Formula, Space group, System, Method, Remark, Result
CF₄ phase II, -, at 4 GPa, rVV10, -, average electron effective mass 0.65 m_e
Sc₂Mo₂BC₂, P1, -, SevenNet-0 (machine-learned potential), -, heat of formation -0.42 eV atom⁻¹
TaRh, R3̄m, -, SCAN, -, DOS within ~0.2 eV of E_F 1.190 states/eV per atom; average v_F 4.602 10⁵ m/s
W₂SnS₆, P3m1, -2% (0001) biaxial strain, rev-vdW-DF2, -, calculated band gap 0.00 eV
TaNb₂Mo₃, P2/m, -, PBEsol+DMFT, -, largest long-lived d-shell local moment in the paramagnetic state 0.098 μ_B; maximum short-time (τ = 0) d-shell moment 1.763 μ_B; ratio of the quasiparticle effective mass to the band mass 1.079
Pd₅PbAs, P4/mmm, -, PET-MAD-S 1.6 (machine-learned potential), -, cell volume per atom 16.8 A^3/atom
Mg2Mn2S3Se, Cm, -, SevenNet-0+D3(BJ) (machine-learned potential), -, cell volume per atom 22.5 A^3/atom
ZrTi3Bi2P2, P3m1, -, GGA-PBEsol, -, DOS within ~0.2 eV of E_F 0.398 states/eV per atom; G_H 65.66 GPa; Young's modulus E in the Hill approximation 165.4 GPa; elastic stiffness c11 176.0 GPa; elastic stiffness c12 76.98 GPa; elastic stiffness c13 87.16 GPa
FeNiHf₂O₆, R3, -, r²SCAN, "doubtful: the run may have ended in a false, metastable or unconverged electronic or spin state", reflectivity at 589 nm 13.77 %; index of refraction n for 589 nm light 2.176; extinction coefficient k at 589 nm 0.084; index of refraction n for 193 nm light 2.307
Li₂CaGe, Fm3̄m, -, r²SCAN, doubtful: the gap is so narrow that the bands may be crossed or inverted, calculated smallest valence-to-conduction band gap at the same k-point 0.210 eV
AgAlTiSe₄, I4̄, -, SCAN+rVV10, -, average electron effective mass 1.00 m_e
Zr₃S₄Te₂, P3̄m1, -, rev-vdW-DF2, -, DOS within ~0.2 eV of E_F 0.273 states/eV per atom
C₃₄H₄₂N₆NiS₄, P1̄, at 3 GPa, r2SCAN+D3(BJ), doubtful: two programs disagree under rVV10, lattice constant b 7.999 Å
SnGeSi₈, Imm2, -, PBE0, -, calculated smallest valence-to-conduction band gap at the same k-point 1.514 eV
BiSbTe₃, -, atomically thin sheet, r2SCAN+rVV10, -, E_vac − E_VBM 5.28 eV
Sc₂ZrTaN₄, P2/m, +1.5% [001] uniaxial strain, PET-OMat-S (machine-learned potential), -, cell volume per atom 11.5 A^3/atom